Simulation summary

Calculations on the (P_C + P_Si) complex in 4H-CSi (at the h site of C and the k site of Si, spin moment 1 μB in charge state +1 and 0 μB in charge state 0) with DFT-r2SCAN (remark: one charge is never the lowest (negative U); such values missed their lab check) yield a reorganisation energy λ for q = +1, starting at the q = 0 equilibrium geometry of 0.77 eV, a Huang–Rhys factor S for relaxation in charge state +1 from the geometry of charge state 0 of 15, an effective vibrational energy ħΩ of the charge +1 state along the +1/0 configuration coordinate of 46 meV, a reorganisation energy λ for q = 0, starting at the q = +1 equilibrium geometry of 0.50 eV, a Huang–Rhys factor S for relaxation in charge state 0 from the geometry of charge state +1 of 9.8 and an effective vibrational energy ħΩ of the charge 0 state along the +1/0 configuration coordinate of 46 meV.
With DFT-HSE06, we obtain for the (C_O + V_O) complex in quartz (O2Si) (space group P3_221, No. 154) (overall spin moment 2 μB when the defect charge is 0, 1 μB when it is -1) (remark: the spin is unsure; such values missed their lab check) a reorganisation energy λ for q = 0, starting at the q = -1 equilibrium geometry of 1.17 eV, a Huang–Rhys factor S for relaxation in charge state 0 from the geometry of charge state -1 of 18, an effective vibrational energy ħΩ of the charge 0 state along the 0/-1 configuration coordinate of 54 meV, a reorganisation energy λ for q = -1, starting at the q = 0 equilibrium geometry of 1.19 eV, a Huang–Rhys factor S for relaxation in charge state -1 from the geometry of charge state 0 of 18 and an effective vibrational energy ħΩ of the charge -1 state along the 0/-1 configuration coordinate of 58 meV.
With HISS, we obtain for the (S_C + V_C) complex in cubic diamond (C) (overall spin moment 0 μB when the defect charge is 0, 1 μB when it is -1) (remark: such values missed their lab check) a reorganisation energy λ for q = 0, starting at the q = -1 equilibrium geometry of 0.23 eV, a Huang–Rhys factor S for relaxation in charge state 0 from the geometry of charge state -1 of 2.5, an effective vibrational energy ħΩ of the charge 0 state along the 0/-1 configuration coordinate of 93 meV, a reorganisation energy λ for q = -1, starting at the q = 0 equilibrium geometry of 0.23 eV, a Huang–Rhys factor S for relaxation in charge state -1 from the geometry of charge state 0 of 2.5 and an effective vibrational energy ħΩ of the charge -1 state along the 0/-1 configuration coordinate of 93 meV.
Calculations on Pb on Ga's site in beta-Ga2O3 (space group C2/m) (on the Ga site with 6 O neighbours at a mean 2.00 Å, net spin 1 μB at charge 0 and 0 μB at charge -1) with DFT-HSE06 (remark: one charge is never the lowest (negative U); such values missed their lab check) yield a reorganisation energy λ for q = 0, starting at the q = -1 equilibrium geometry of 1.07 eV, a Huang–Rhys factor S for relaxation in charge state 0 from the geometry of charge state -1 of 25, an effective vibrational energy ħΩ of the charge 0 state along the 0/-1 configuration coordinate of 37 meV, a reorganisation energy λ for q = -1, starting at the q = 0 equilibrium geometry of 1.01 eV, a Huang–Rhys factor S for relaxation in charge state -1 from the geometry of charge state 0 of 24 and an effective vibrational energy ħΩ of the charge -1 state along the 0/-1 configuration coordinate of 36 meV.
With DD-r2SCAN, we obtain for the (C_Si + F_i) complex in diamond cubic Si (space group Fd-3m, No. 227) (total magnetic moment 1 μB for q = 0 and 0 μB for q = -1, metastable configuration at q = -1) (remark: one charge is never the lowest (negative U); one charge would lose its carrier to a band; such values missed their lab check) a reorganisation energy λ for q = 0, starting at the q = -1 equilibrium geometry of 0.25 eV, a Huang–Rhys factor S for relaxation in charge state 0 from the geometry of charge state -1 of 10, an effective vibrational energy ħΩ of the charge 0 state along the 0/-1 configuration coordinate of 24 meV, a reorganisation energy λ for q = -1, starting at the q = 0 equilibrium geometry of 0.11 eV, a Huang–Rhys factor S for relaxation in charge state -1 from the geometry of charge state 0 of 4.3 and an effective vibrational energy ħΩ of the charge -1 state along the 0/-1 configuration coordinate of 25 meV.
Calculations on the (Y_Al + V_O) complex in sapphire (Al2O3) (total magnetic moment 0 μB for q = +2 and 1 μB for q = +1, metastable configuration at q = +1) with DFT-HSE06 (remark: such values missed their lab check) yield a reorganisation energy λ for q = +2, starting at the q = +1 equilibrium geometry of 1.46 eV, a Huang–Rhys factor S for relaxation in charge state +2 from the geometry of charge state +1 of 22, an effective vibrational energy ħΩ of the charge +2 state along the +2/+1 configuration coordinate of 57 meV, a reorganisation energy λ for q = +1, starting at the q = +2 equilibrium geometry of 1.46 eV, a Huang–Rhys factor S for relaxation in charge state +1 from the geometry of charge state +2 of 22 and an effective vibrational energy ħΩ of the charge +1 state along the +2/+1 configuration coordinate of 58 meV.
With DD-r2SCAN, we obtain for Ta_Al in wurtzite AlN (overall spin moment 1 μB when the defect charge is +1, 2 μB when it is 0) (remark: such values missed their lab check) a reorganisation energy λ for q = +1, starting at the q = 0 equilibrium geometry of 0.82 eV, a Huang–Rhys factor S for relaxation in charge state +1 from the geometry of charge state 0 of 18, an effective vibrational energy ħΩ of the charge +1 state along the +1/0 configuration coordinate of 39 meV, a reorganisation energy λ for q = 0, starting at the q = +1 equilibrium geometry of 0.80 eV, a Huang–Rhys factor S for relaxation in charge state 0 from the geometry of charge state +1 of 18 and an effective vibrational energy ħΩ of the charge 0 state along the +1/0 configuration coordinate of 38 meV.
Calculations on the (As_Ge + C_Ge) complex in diamond-cubic Ge (overall spin moment 0 μB when the defect charge is +1, 1 μB when it is 0) with DD-r2SCAN (remark: a lower electronic state was found; the pair isn't bound at some charges; from an extrapolated curve; such values missed their lab check) yield a reorganisation energy λ for q = 0, starting at the q = +1 equilibrium geometry of 0.42 eV.
Calculations on Tc_Zr in monoclinic O2Zr (total magnetic moment 2 μB for q = -3 and 1 μB for q = -4, metastable configuration at q = -4) with DFT-HSE06 (remark: one charge is never the lowest (negative U); the spin is unsure; one charge would lose its carrier to a band; such values missed their lab check) yield a reorganisation energy λ for q = -3, starting at the q = -4 equilibrium geometry of 1.33 eV, a Huang–Rhys factor S for relaxation in charge state -3 from the geometry of charge state -4 of 43, an effective vibrational energy ħΩ of the charge -3 state along the -3/-4 configuration coordinate of 27 meV and an effective vibrational energy ħΩ of the charge -4 state along the -3/-4 configuration coordinate of 27 meV.
Calculations on V_Zn in zinc-blende SeZn (space group F-43m, No. 216) (total magnetic moment 0 μB for q = 0 and 1 μB for q = -1, metastable configuration at q = -1) with DFT-r2SCAN (remark: the spin is unsure; one charge would lose its carrier to a band; such values missed their lab check) yield a reorganisation energy λ for q = -1, starting at the q = 0 equilibrium geometry of 2.07 eV.
With DFT-r2SCAN, we obtain for the (Al_Hf + Al_Hf) complex in monoclinic HfO2 (total magnetic moment 1 μB for q = -1 and 0 μB for q = -2, metastable configuration at q = -2) (remark: one charge is never the lowest (negative U); from an extrapolated curve; such values missed their lab check) a reorganisation energy λ for q = -1, starting at the q = -2 equilibrium geometry of 0.99 eV and a Huang–Rhys factor S for relaxation in charge state -1 from the geometry of charge state -2 of 28.
With DFT-HSE06, we obtain for N on O's site in bixbyite In2O3 (space group Ia-3) (net spin 1 μB at charge +2 and 0 μB at charge +1) (remark: one charge is never the lowest (negative U); such values missed their lab check) a reorganisation energy λ for q = +2, starting at the q = +1 equilibrium geometry of 1.20 eV, a Huang–Rhys factor S for relaxation in charge state +2 from the geometry of charge state +1 of 36, an effective vibrational energy ħΩ of the charge +2 state along the +2/+1 configuration coordinate of 30 meV, a reorganisation energy λ for q = +1, starting at the q = +2 equilibrium geometry of 1.33 eV, a Huang–Rhys factor S for relaxation in charge state +1 from the geometry of charge state +2 of 36 and an effective vibrational energy ħΩ of the charge +1 state along the +2/+1 configuration coordinate of 34 meV.